First-principles data

| formula | space group | functional | computed E_gap [eV] |
|---|---|---|---|
| ordered GeTe0.875S0.125 | P-1 | DD-RSH-CAM with spin-orbit coupling | 0.67 |